First-principles data

bare β-Si3N4(10-10), recoil ejection of N from the surface, PKA: N with 3 N–Si bonds to the surface, depth from topmost atom: 0.02 Å, direction: outward normal, cell: 1.32 nm², temperature: 0 K; r²SCAN molecular dynamics (remark: not checked against measurements); estimated outward kinetic energy of the ejected N atom after a recoil of 13.26 eV: 1.16 eV; estimated outward kinetic energy of the ejected N atom after a recoil of 14.07 eV: 2.40 eV